At the SCAN level, LaAgIn5 [No. 123] shows a density of states within about 0.2 eV of the Fermi level of 0.415 states/eV per atom.